DFT results

r2SCAN on r2SCAN+rVV10 geometries predicts that a Si atom (bonded to 3 Cl and Si) of intact adsorbed Si2Cl6 on dimerized Si(100) (2×1) fully covered by NH2/H pairs, one per dimer, with the NH2 groups in line along one side of the row (surface concentration Γ = 0.85 nm⁻²) has a ground-state QTAIM charge of Si of 1.99 e, a Bader charge of Si with the core hole (hole charge included) of 1.38 e and a Bader electrons gained by the adsorbate upon core-hole creation (overestimates the charge transfer) of 0.10. r2SCAN meta-GGA predicts that B on C's site next to Cl on C's site in 4H-SiC in P63mc (4H polytype, charge -2, on the C site with 4 Si at 1.88 to 1.90 Å and the C site with 4 Si at 1.89 Å, atom: Si with 2 C at 1.84 Å, 1 B at 1.86 Å and 1 Cl at 2.23 Å, 1.9 Å from the defect) has a Si Bader charge q (ground state) of 2.50 e. r2SCAN meta-GGA gives a vacancy of O next to a vacancy of O in HfSiO4 in I41/amd (charge +2, atom: Si with 2 O at 1.61 Å, 1.6 Å from the defect) (remark: the vacancy's electrons may be shared out unevenly) a Si Bader charge q (ground state) of 1.63 e and a shift in the QTAIM atomic charge of Si from its value in the defect-free crystal of -1.56 e. r2SCAN on r2SCAN+rVV10 geometries predicts that a surface Si atom (bonded to O and 2 C, and to O of the adsorbate; 1.2 Å below the adsorbate-free surface's top heavy atom) beside reacted EtCOOH (turned into C4H9O2 (with CH3 from the slab, on Si)) on a-SiO2 carrying 2.1 trimethylsilyloxy groups and 2.1 OH per square nanometre (surface concentration Γ = 0.69 nm⁻²) (remark: one small patch, and a learned potential made the glass; the surface is metastable, as it has a lower form; other products may be lower) has a ground-state QTAIM charge of Si of 3.01 e and a Bader charge of Si with the core hole (hole charge included) of 2.58 e. r2SCAN meta-GGA predicts that the F_O-V_O associate in zirconium(IV) silicate in I4_1/amd (defect charge of +1) has a Bader charge of one Si atom 0.9 Å from the defect center of 1.85 e, a Bader charge of one O atom 2.1 Å from the defect center of -1.50 e, a Bader charge of one O atom 2.2 Å from the defect center of -1.48 e, an average net Bader charge of 2 oxygen atoms at a distance of 2.8 Å from the defect centre of -1.48 e, a Bader charge of one O atom 2.9 Å from the defect center of -1.49 e and an average net Bader charge of 2 zirconium atoms at a distance of 3.1 Å from the defect centre of 2.68 e. r2SCAN meta-GGA gives Si_Ir in iridium in Fm-3m (108 atoms in the defect-free supercell) a partial charge on silicon from Bader analysis of 0.98 e, a d_min(Si-Ir) of 2.70 Å, an off-center displacement of Si of 0.00 Å, a number of atoms in the first coordination shell around Si of 12, a V_rel of -1.8 Å^3 and a mean diagonal elastic dipole component (P11 + P22 + P33)/3 of -4.3 eV. r2SCAN on r2SCAN+rVV10 geometries gives a surface Si atom (bonded to Si and 2 Ge, and to N of the adsorbate; 1.9 Å below the adsorbate-free surface's top heavy atom) beside reacted Hf(NMe2)4 (turned into C8H24ClHfN4 (with Cl from the slab, on Si)) on Si0.5Ge0.5(100)-(2×1) slab whose dimer atoms each carry one Cl (surface concentration Γ = 0.82 nm⁻²) (remark: one random arrangement of the alloy; other products may be lower; less sure, as electrons probably drifted into a level that the hole pulls down) a Bader charge of Si with the core hole (hole charge included) of 0.09 e. r2SCAN on r2SCAN+rVV10 geometries predicts that a surface Si atom (bonded to 3 N, and to Cl of the adsorbate; 0.4 Å below the adsorbate-free surface's top heavy atom) beside intact adsorbed SiHCl3 on pristine β-Si3N4(0001) (surface concentration Γ = 0.67 nm⁻²) (remark: the surface is metastable, as it has a lower form; at best metastable, as a reacted form is lower) has a ground-state QTAIM charge of Si of 3.01 e and a Bader charge of Si with the core hole (hole charge included) of 2.79 e. r2SCAN meta-GGA gives Si migration by the interstitial mechanism in HfC in Fm-3m a Bader charge on Si at the saddle point of 1.69 e, a transition-state silicon magnetic moment of 0 μB, a relaxation volume at the saddle point of 19.4 Å^3, a shortest Si-C interatomic distance at the saddle point of 1.76 Å and a shortest Si-Hf interatomic distance at the saddle point of 2.22 Å.